DFT results

| crystal | symmetry | case | theory | remark | result |
|---|---|---|---|---|---|
| gamma-manganese sulfide | P63mc | up-up-down-down spin configuration | HSE12s | - | net spin moment 0.0 Bohr magnetons per atom |
| FeCu4Ni4 | I4/mmm | - | DFT-r2SCAN | - | net spin moment 0.6 Bohr magnetons per atom |
| Pb2SeTe | P-3m1 | - | PET-OMAD-S (machine-learned potential) | - | atomic volume 38 A^3/atom |
| Ca2Cu2AsSb | Ama2 | - | DFT-r2SCAN | - | atomic volume 22 A^3/atom |
| ZrPo | P63/mmc | - | DFT-PBEsol | - | Fermi-surface average of v_F 1.761 10⁵ m/s |
| VCrB2 | Cm | - | DFT-r2SCAN | - | mean density of states in a window of roughly ±0.4 eV centred on E_F 0.515 states/eV per atom; ΔE vs. C2/m order -2.758 meV atom⁻¹ |
| Rh4CuNiAl6 | C2/m | - | DFT-PBEsol | - | calculated band gap 0.0 eV |
| Sr2Te3 | P-1 | - | HISS | - | calculated minimum direct band gap 1.623 eV; G_H 13.22 GPa; VRH-averaged elastic modulus E 34.84 GPa; Poisson's ratio from the Hill-averaged bulk and shear moduli 0.318; polycrystalline longitudinal elastic wave velocity v_l 3.175 km/s; polycrystalline shear wave velocity 1.640 km/s |
| Ca2WInO6 | Fm-3m | at 8 GPa | MACE-MPA-0 (machine-learned potential) | - | atomic volume 13 A^3/atom |
| Sc5SnSe4 | I4/m | - | OFR2 | doubtful: it includes the strain energy of another functional's geometry | E_f -1.5 eV atom⁻¹ |
| Mn3Sn2 | Pnma | -1.5% biaxial strain in the (001) plane | HSE12 | - | calculated band gap 0.0 eV |
| FePdNi | C2/m | - | mBEEF | - | atomic volume 13 A^3/atom |
| Ca4Pd4AlCd | Pmmm | - | DFT-r2SCAN | doubtful | mean density of states in a window of roughly ±0.2 eV centred on E_F 0.379 states/eV per atom |
| ZnHg4SeTe4 | Imm2 | - | DFT (LDA) | - | calculated band gap 0.0 eV |
| Zr3S2Se2Te2 | P-3m1 | (0001) biaxial strain, ε = -1% | DFT (LDA) | - | calculated band gap 0.0 eV |
| C4H20Cl6Ir2O6 | P-1 | - | r²SCAN+D3(BJ) | doubtful | hole effective mass (harmonic mean over directions) 8.026 m₀ |
| TiCo6Al6 | Immm | - | DFT-PBEsol | - | mean density of states in a window of roughly ±0.4 eV centred on E_F 1.083 states/eV per atom; spin polarization around the Fermi energy -35.71 %; maximum local spin moment 0.666 Bohr magnetons |
| Tl3GaAlSb5 | Imm2 | in the unit cell of In3GaAlSb5 | DFT-r2SCAN | - | mean nearest-neighbour distance 2.738 angstrom; average nearest-neighbor distance at the 4-coordinate Tl site 2.836 angstrom |
| Be8CoIrAl2 | P-4m2 | -1% [100] uniaxial strain | LAK | - | calculated minimum direct band gap 0.726 eV |
| Sc3Ti5N8 | R-3m | +2% [1-100] uniaxial strain, lateral dimensions fixed | DFT-r2SCAN | - | mean density of states in a window of roughly ±0.4 eV centred on E_F 0.363 states/eV per atom; strain energy E_s 5.902 meV atom⁻¹; axial stress under uniaxial loading (tensile positive) 9.574 GPa |
| Mn3As2O8 | P-1 | - | DFT-PBEsol | not the ground state; without LO-TO splitting | highest-frequency Γ mode without LO–TO splitting 782 1/cm |
| W5Ge3 | I4/mcm | (001) biaxial strain, ε_∥ = -3%, ε_⊥ = 0 | DFT-r2SCAN | - | mean nearest-neighbour distance 2.507 angstrom; shortest Ge–neighbor distance in the first coordination shell 2.507 angstrom; longest Ge–X distance (X = first-shell neighbor) 2.843 angstrom |
| Ba3Cd2P4 | C2/m | - | DFT-HSE06 | - | atomic volume 26 A^3/atom |
| NbIr2Al | Fm-3m | - | MS1 | - | calculated band gap 0.0 eV |
| LiCd2GaS4 | I-4 | (001) biaxial strain, ε_∥ = +4.5%, ε_⊥ = 0 | CHGNet 0.3.0 (machine-learned potential) | - | strain energy E_s 23.94 meV atom⁻¹; average of the two in-plane principal stresses (tension taken as positive) 3.252 GPa |
| TaMn2Ga | P4/mmm | - | rMS-RPBEl | - | atomic volume 13 A^3/atom |
| Ti4PtNiAl6 | Imm2 | (001) biaxial strain, ε = +1% | DFT-HSE06 | - | atomic volume 15 A^3/atom |
| V3In | Cmcm | on the lattice of V3Al | PET-OMAD-S (machine-learned potential) | - | bulk modulus K 223 GPa |
| Mg2Ti2Ir2InAl | P-4m2 | +0.5% biaxial strain in the (001) plane | DFT-r2SCAN | doubtful | electron effective mass 2.19 m₀ |
| Ti2V2Si2C | Cm | at 3 GPa | PET-OMAD-S (machine-learned potential) | - | atomic volume 13 A^3/atom |
| Na2GeI4 | I4/mmm | - | PET-OMAD-S (machine-learned potential) | without LO-TO splitting | highest-frequency Γ mode without LO–TO splitting 148 1/cm |
| BaFeS2O8 | P-3m1 | -1.5% [0001] uniaxial strain | DFT-HSE06 | - | cell parameter a 5.237 angstrom; cell parameter along the c axis 7.332 angstrom; ρ 3.674 g/cm3; mean nearest-neighbour distance 1.638 angstrom; shortest Ba–neighbor distance in the first coordination shell 2.842 angstrom; longest Ba–X distance (X = first-shell neighbor) 3.049 angstrom |